{"formula": "vacancy-ordered double perovskite rubidium hexachlorotellurate(IV)", "case": "(111)-oriented surface, 18.3 Å thick film", "xc": "LDA", "remark": "doubtful: it includes the strain energy of another functional's geometry", "surface energy [J/m²]": 0.15}
{"formula": "trigonal Zr2HfCN2", "sg": "#156", "xc": "SCAN", "density of states within about 0.4 eV of the Fermi level [states/eV per atom]": 0.287}
{"formula": "trigonal MoW3S2Se6", "sg": "#156", "case": "point defect Sb(Se) (site 6 of 6), 5.56% Sb substitution", "xc": "LDA", "remark": "doubtful", "net spin moment of the cell [μB]": 0.097, "largest spin moment on one atom [μB]": 0.014}
{"formula": "MgPbSn2O6", "sg": "R3", "case": "Cl substituting for O (3-fold site), 1 in 18", "xc": "SevenNet-l3i5 (machine-learned potential)", "substitution energy [eV]": 2.22}
{"formula": "tetragonal NbN (niobium(III) nitride)", "sg": "#109", "observed": "NbN (phase not stated): density = 8 g/cm³", "xc": "PBEsol", "lattice constant a [Å]": 2.885, "lattice constant c [Å]": 10.24, "density [g/cm³]": 8.333, "mean distance to the nearest neighbour [Å]": 2.205, "shortest distance between two atoms [Å]": 2.205}
{"formula": "BaSrZrTiO6", "sg": "F-43m", "xc": "MACE-MPA-0 (machine-learned potential)", "remark": "doubtful: the cell and its end members may not have kept one structure", "energy of mixing from Ba2ZrTiO6 and Sr2ZrTiO6 in the Fm-3m structure [meV/atom]": 3.945}
{"formula": "Cs2Ni3Se4", "sg": "Fmmm", "case": "neutral Ni-on-Se antisite, 36-atom cell, from the pure elements", "xc": "PBE", "formation energy [eV]": 3.30}
{"formula": "FeSi-type RuSi", "sg": "P213", "case": "(001) surface, 9.3 Å film", "xc": "r2SCAN", "surface energy [J/m²]": 2.30}
{"formula": "t-zirconium(IV) oxide", "case": "(100)-oriented surface, 7.1 Å thick film", "observed": "ZrO2 (tetragonal, P42/nmc): mean surface energy = 0.9 J/m² (powder, nanostructure, surface enthalpy, nanocrystalline, area from XRD crystallite size, oxide melt solution calorimetry)", "xc": "LDA", "surface energy [J/m²]": 1.36}
{"formula": "4H-carborundum", "case": "(10-10)-oriented surface, d_slab = 10.7 Å, hydrogen termination", "xc": "PBEsol", "ionization energy [eV]": 4.97}
{"formula": "monoclinic Cs3KAg2SbBi", "sg": "#6", "xc": "r2SCAN+rVV10", "electron effective mass [electron masses]": 0.24}
{"formula": "tetragonal Si4C", "sg": "#119", "case": "(100)-oriented surface, 5.3 Å thick film", "observed": "Si0.8C0.2 (alloy, amorphous): band gap = 2.0 eV (film, plasma-deposited from SiH4 and C2H4)", "xc": "PBEsol", "computed band gap [eV]": 0.00}
{"formula": "monoclinic Al5Ga3As8", "sg": "#8", "xc": "PBE+D3", "computed band gap [eV]": 1.10}
{"formula": "Sn2GeSi", "sg": "R3m", "xc": "PET-OMAD-S (machine-learned potential)", "volume [Å³ per atom]": 27.7}
{"formula": "cubic GaAl3P4", "sg": "#215", "xc": "GFN1-xTB (tight binding)", "volume [Å³ per atom]": 21.7}
{"formula": "monoclinic NbGaS2Se2", "sg": "#6", "case": "neutral point defect Va(S) (2-fold site), 24-site supercell", "xc": "r2SCAN+D3(BJ)", "mean outward shift of the defect site's first shell of neighbours [Å]": 0.595, "largest shift of a host atom [Å]": 0.772}